Task: estimate the AM05 result for KNa2Au3P2 in R-3m.
Answer: harmonic mean of the directional hole effective masses 0.262 m0

Q: What does DFT (r2SCAN) give for Pb$_{2}$TeCl$_{2}$ in P$\bar{3}$m1?
A: The harmonic mean of the directional hole effective masses is 0.725 m0.

Task: estimate the DFT-PBEsol result for CsLaSSe in R3m.
Answer: harmonic mean of the directional hole effective masses 0.703 m0, Hill shear modulus 20.35 GPa, modulus of elasticity (Hill average) 51.70 GPa, elastic stiffness c11 68.04 GPa and elastic stiffness c12 21.93 GPa

Task: estimate the rMS-RPBEl result for LiTaRuSn in F$\bar{4}$3m.
Answer: harmonic mean of the directional hole effective masses 0.609 m0

Q: What does DFT (LDA) give for BaCdO$_{2}$ in P3$_{1}$21 (remark: doubtful)?
A: The harmonic mean of the directional hole effective masses is 4.203 m0.

Q: What does r²SCAN+rVV10 give for NaAlHf$_{2}$O$_{6}$ in R3 (remark: doubtful)?
A: The harmonic mean of the directional hole effective masses is 3.241 m0.

Task: estimate the r²SCAN+D4 result for SbAsP6 in R3 (remark: doubtful).
Answer: harmonic mean of the directional hole effective masses 0.519 m0

Q: What does DFT (r2SCAN) give for Ag$_{4}$Sn$_{2}$Se$_{3}$STe$_{2}$ in P1?
A: The harmonic mean of the directional hole effective masses is 0.170 m0, the highest Γ-point phonon frequency of the simulation cell is 336.0 1/cm and the alloy formation enthalpy from the Cmc21 parent compounds Ag$_{2}$SnSe$_{2}$Te and Ag$_{2}$SnS$_{2}$Te is -0.166 meV per atom.

Q: What does HISS give for LiSrCuClF$_{5}$ in P1 (remark: doubtful)?
A: The harmonic mean of the directional hole effective masses is 5.221 m0.

Task: estimate the rVV10 result for Bi$_{3}$SbS$_{4}$Te$_{2}$ in Pm.
Answer: harmonic mean of the directional hole effective masses 0.727 m0, Hill shear modulus 19.41 GPa, modulus of elasticity (Hill average) 49.25 GPa, highest Γ-point phonon frequency of the simulation cell 231.1 1/cm and polycrystalline Poisson's ratio ν (Hill average) 0.269

Q: What does LDA+U give for BeAuVO$_{4}$ in I$\bar{4}$ (remark: doubtful)?
A: The harmonic mean of the directional hole effective masses is 2.247 m0.

Q: What does DFT (r2SCAN) give for K$_{2}$HgBrCl$_{3}$ in Cm (remark: doubtful)?
A: The harmonic mean of the directional hole effective masses is 1.486 m0.

Task: estimate the DFT (r2SCAN) result for CdHgZn$_{2}$Se$_{3}$Te in P1.
Answer: harmonic mean of the directional hole effective masses 0.181 m0, highest Γ-point phonon frequency of the simulation cell 208.8 1/cm and alloy formation enthalpy from the C2 parent compounds Cd$_{2}$Zn$_{2}$Se$_{3}$Te and Hg$_{2}$Zn$_{2}$Se$_{3}$Te 0.308 meV per atom

Q: What does DFT-PBEsol give for Ga$_{4}$P$_{2}$AsSb in I$\bar{4}$2m?
A: The harmonic mean of the directional hole effective masses is 0.113 m0, the Hill shear modulus is 43.46 GPa, the modulus of elasticity (Hill average) is 108.2 GPa, the elastic stiffness c11 is 111.4 GPa and the elastic stiffness c12 is 50.10 GPa.

Q: What does MS2 give for TiAuGa in F$\bar{4}$3m?
A: The harmonic mean of the directional hole effective masses is 1.222 m0.

Task: estimate the DFT-PBEsol result for Ba$_{2}$YAgO$_{4}$ in P4/mmm.
Answer: harmonic mean of the directional hole effective masses 0.811 m0

Q: What does DFT (r2SCAN) give for CsRbTe in F-43m?
A: The harmonic mean of the directional hole effective masses is 2.245 m0.

Q: What does LAK give for SnGe3Si6 in I-4m2?
A: The harmonic mean of the directional hole effective masses is 0.188 m0.

Task: estimate the DFT (r2SCAN) result for Ag$_{2}$ZnSiSe$_{4}$ in Pc (remark: doubtful).
Answer: harmonic mean of the directional hole effective masses 0.710 m0

Q: What does DFT-PBEsol give for BeZn$_{5}$Se$_{6}$ in P3m1?
A: The harmonic mean of the directional hole effective masses is 0.304 m0, the Hill shear modulus is 30.07 GPa, the modulus of elasticity (Hill average) is 78.40 GPa, the elastic stiffness c11 is 107.0 GPa and the elastic stiffness c12 is 49.05 GPa.

Task: estimate the DFT (r2SCAN) result for CsAgCaTe$_{2}$ in I$\bar{4}$m2.
Answer: harmonic mean of the directional hole effective masses 0.968 m0

Q: What does DFT (LDA) give for AsFCl2 in Cm (remark: doubtful: it relaxed to a cell whose proportions differ from the given one's by over 8%)?
A: The harmonic mean of the directional hole effective masses is 1.723 m0.

Q: What does DFT (r2SCAN) give for InGaSSe in C2/m?
A: The harmonic mean of the directional hole effective masses is 0.433 m0.

Task: estimate the TASK result for Hg2Zn4S5Se in R3m.
Answer: harmonic mean of the directional hole effective masses 0.501 m0

Q: What does r²SCAN+rVV10 give for Al$_{6}$Si$_{5}$ in R$\bar{3}$c?
A: The harmonic mean of the directional hole effective masses is 0.362 m0.

Task: estimate the HLE17 result for KGaSiSeS$_{3}$ in P1 (remark: doubtful).
Answer: harmonic mean of the directional hole effective masses 3.365 m0

Q: What does PBEsol+U give for YCuSe$_{2}$ in R$\bar{3}$m?
A: The harmonic mean of the directional hole effective masses is 0.430 m0, the elastic stiffness c11 is 58.81 GPa, the elastic stiffness c12 is 26.98 GPa, the elastic stiffness c13 is 44.44 GPa and the elastic stiffness c33 is 155.6 GPa.

Task: estimate the DFT-PBEsol result for Cs4SSe in P4/mmm (remark: doubtful).
Answer: harmonic mean of the directional hole effective masses 1.991 m0

Task: estimate the SCAN+rVV10 result for lutetium orthotantalate in I$\bar{4}$m2.
Answer: harmonic mean of the directional hole effective masses 2.522 m0

Q: What does DFT (r2SCAN) give for MgBeGe2P4 in I-4?
A: The harmonic mean of the directional hole effective masses is 0.319 m0.

Q: What does SG4 give for Ag$_{2}$PtF$_{6}$ in R$\bar{3}$ (remark: doubtful)?
A: The harmonic mean of the directional hole effective masses is 4.591 m0.

Task: estimate the DFT (r2SCAN) result for ordered Ba$_{0.8}$Ca$_{0.2}$S in I4/mmm.
Answer: harmonic mean of the directional hole effective masses 0.677 m0